Computed values

Task: estimate the r²SCAN+rVV10 result for Rb4AgPbBi2 (Pma2).
Answer: density 5.46 g/cm^3, energy relative to competing phases 49 meV atom⁻¹, cohesive energy Ec 2.21 eV atom⁻¹ and density of states at the Fermi energy 0.11 per eV per atom

Task: estimate the DFT-r2SCAN result for LaNiRh2B2 (#65).
Answer: density 9.10 g/cm^3, cohesive energy Ec 5.92 eV atom⁻¹ and density of states at the Fermi energy 0.318 per eV per atom

Q: What does rev-vdW-DF2 give for Cs2Au2Cl5 (P-1)?
A: The density is 4.75 g/cm^3 and the density of states at the Fermi energy is 0.054 per eV per atom.

Task: estimate the DFT-r2SCAN result for RbAgTa2O6 (#225).
Answer: density 8.48 g/cm^3 and cohesive energy Ec 6.18 eV atom⁻¹

Q: What does rev-vdW-DF2 give for GeSbTe (#166)?
A: The density is 5.90 g/cm^3, the energy relative to competing phases is 39 meV atom⁻¹ and the density of states at the Fermi energy is 0.12 per eV per atom.

Q: What does r²SCAN+rVV10 give for AgSe (#166)?
A: The density is 6.29 g/cm^3, the energy relative to competing phases is 136 meV atom⁻¹, the cohesive energy Ec is 2.91 eV atom⁻¹ and the density of states at the Fermi energy is 0.36 per eV per atom.

Task: estimate the r²SCAN+rVV10 result for CaZnIn2 (#140).
Answer: density 5.95 g/cm^3, energy relative to competing phases 162 meV atom⁻¹, cohesive energy Ec 2.60 eV atom⁻¹ and density of states at the Fermi energy 0.48 per eV per atom

Q: What does DFT-r2SCAN give for Nb5Sb2Te2 (C2/m)?
A: The density is 8.13 g/cm^3, the energy relative to competing phases is 24 meV atom⁻¹, the cohesive energy Ec is 5.04 eV atom⁻¹ and the density of states at the Fermi energy is 0.51 per eV per atom.

Q: What does DFT-PBEsol give for CaPdCuGe2 (#119)?
A: The density is 6.65 g/cm^3 and the density of states at the Fermi energy is 0.45 per eV per atom.

Q: What does DFT-r2SCAN give for RbNa(BF4)2 (P-3)?
A: The density is 2.62 g/cm^3, the energy relative to competing phases is 9 meV atom⁻¹ and the cohesive energy Ec is 4.98 eV atom⁻¹.

Task: estimate the r²SCAN+rVV10 result for Pt3CuBi8 (R-3).
Answer: density 12.68 g/cm^3, energy relative to competing phases 55 meV atom⁻¹, cohesive energy Ec 3.72 eV atom⁻¹ and density of states at the Fermi energy 0.37 per eV per atom

Q: What does DFT-r2SCAN give for VO(AsO4) (#62)?
A: The density is 3.77 g/cm^3, the energy relative to competing phases is -18 meV atom⁻¹ and the cohesive energy Ec is 4.97 eV atom⁻¹.

Q: What does DFT-r2SCAN give for CuAs2 (#205)?
A: The density is 6.81 g/cm^3, the energy relative to competing phases is 98 meV atom⁻¹, the cohesive energy Ec is 3.12 eV atom⁻¹ and the density of states at the Fermi energy is 0.42 per eV per atom.
Measurements on CuAs2 (paxite, P21/c) find a density of 5.97 g/cm³ (calculated from X-ray cell).

Task: estimate the r²SCAN+rVV10 result for RbNaI2 (#166).
Answer: density 3.75 g/cm^3, energy relative to competing phases 18 meV atom⁻¹ and cohesive energy Ec 2.79 eV atom⁻¹

Task: estimate the DFT-r2SCAN result for MgCoB (#62).
Answer: density 4.62 g/cm^3, cohesive energy Ec 4.35 eV atom⁻¹ and density of states at the Fermi energy 0.26 per eV per atom

Task: estimate the DFT-r2SCAN result for YbSn (#123).
Answer: density 9.18 g/cm^3, energy relative to competing phases 13 meV atom⁻¹, cohesive energy Ec 3.37 eV atom⁻¹ and density of states at the Fermi energy 0.61 per eV per atom

Q: What does DFT-r2SCAN give for half-Heusler ScAuSn?
A: The density is 8.87 g/cm^3, the energy relative to competing phases is -167 meV atom⁻¹ and the cohesive energy Ec is 4.42 eV atom⁻¹.

Q: What does DFT-r2SCAN give for Mo2CH (#141)?
A: The density is 8.84 g/cm^3, the energy relative to competing phases is 79 meV atom⁻¹, the cohesive energy Ec is 5.38 eV atom⁻¹ and the density of states at the Fermi energy is 0.42 per eV per atom.

Q: What does r²SCAN+D4 give for CuHgAlCl6 (C2)?
A: The density is 3.50 g/cm^3.

Q: What does r²SCAN+rVV10 give for KScO2 (#166)?
A: The density is 3.57 g/cm^3 and the cohesive energy Ec is 5.80 eV atom⁻¹.
In the lab, KScO2 (R-3m) shows a density of 3.46 g/cm³ (α-NaFeO2 type, powder).

Q: What does r²SCAN+rVV10 give for Sc3In3SnSe7 (R3)?
A: The density is 5.38 g/cm^3, the energy relative to competing phases is 136 meV atom⁻¹ and the cohesive energy Ec is 4.23 eV atom⁻¹.

Q: What does DFT-r2SCAN give for Y5PdTe4 (#63)?
A: The density is 6.30 g/cm^3, the energy relative to competing phases is 31 meV atom⁻¹, the cohesive energy Ec is 4.78 eV atom⁻¹ and the density of states at the Fermi energy is 0.58 per eV per atom.

Task: estimate the DFT-r2SCAN result for BaCaTi2O6 (Pmc21).
Answer: density 5.01 g/cm^3, energy relative to competing phases 32 meV atom⁻¹ and cohesive energy Ec 6.45 eV atom⁻¹

Task: estimate the DFT-r2SCAN result for HfTi2B4 (#71).
Answer: density 7.30 g/cm^3, energy relative to competing phases 4 meV atom⁻¹, cohesive energy Ec 6.75 eV atom⁻¹ and density of states at the Fermi energy 0.28 per eV per atom